clean Cu(111), S atom (bonded to H and C, and to Cu of the surface) of intact adsorbed HexSH, at a coverage of 0.67/nm²
functional: RPBE ΔSCF on r2SCAN+rVV10 geometries
remark: its lab check passed, but had no case like this
S 2p3/2 core-level binding energy relative to EF (calibrated against one experimental peak): 163.60 eV

hydroxylated (0001) surface of hexagonal La2O3 with 10.0 OH groups per nm², S atom (in SH; bonded to H, and to La of the surface; accepting 5 H bonds from O) of reacted H2S (split into SH (on La) and H (on O)), at a coverage of 0.83/nm²
functional: r2SCAN ΔSCF on r2SCAN+rVV10 geometries
remark: its lab check passed, but had no case like this; one of several forms of this termination; the surface is metastable, as it has a lower form; other products may be lower; a little less sure, as it converged slowly
S 2p3/2 BE (vs. E_vac of the adsorbate-free surface, one-point calibration to experiment): 164.79 eV

non-crystalline HfO2 carrying 6.7 OH per nm² of surface, S atom (in a molecule with no bond to the surface; bonded to 2 C) of intact adsorbed thiophene, at a coverage of 0.84/nm²
functional: PBEsol ΔSCF on r2SCAN+rVV10 geometries
remark: its lab check passed, but had no case like this; one small patch, and a learned potential made the glass
S 2p3/2 BE (vs. E_vac of the adsorbate-free surface, one-point calibration to experiment): 168.83 eV

amorphous Al2O3/amorphous InGa3Zn2O8 heterostructure, added S atom (bonded to 3 O at 1.50 to 1.60 Å; 0.3 Å into the amorphous InGa3Zn2O8 from the interface) at an O vacancy with added S (charge +6; 0.3 Å into the amorphous InGa3Zn2O8 from the interface) in a stack
functional: r2SCAN ΔSCF on HSE06 geometries
remark: atoms' shifts narrowly missed their lab check; one small model of the interface; includes a wider rearrangement of the stack; an unsure alignment; atoms move off their sites; the passivant doesn't stay bonded at the defect
S 2p3/2 BE vs. amorphous InGa3Zn2O8 VBM (calibrated to one measured line): 166.30 eV